Calculated properties

## GeSb2S4 (R-3m), ε_biax = -1% in the (0001) plane
r²SCAN+rVV10 results
remark: without LO-TO splitting
ω_max(Γ): 301 cm⁻¹

## ZnCd3As4P4 (P1)
HSE06 results
crystallographic density Dx: 4.983 g/cm3
mean nearest-neighbour (NN) spacing: 2.402 Å
cell length a: 5.893 Å
length of lattice vector b: 6.037 Å
unit-cell parameter c: 8.705 Å
average distance between Cd and its 4 nearest neighbours: 2.673 Å

## Ba2Cd2Au4ZnAg (C222)
r2SCAN results
lowest zone-centre optic mode frequency (negative when imaginary): 25.26 cm⁻¹

## MgHg7SSe7 (P3m1)
PBEsol results
lowest zone-centre optic mode frequency (negative when imaginary): 13.11 cm⁻¹
direction-averaged lattice contribution to the thermal conductivity at room temperature: 0.833 W/m-K
lattice thermal conductivity perpendicular to the c axis at room temperature: 0.884 W/m-K
c-axis κ_lat at room temperature: 0.730 W/m-K
average lattice thermal conductivity of the isotopically pure crystal at room temperature: 0.839 W/m-K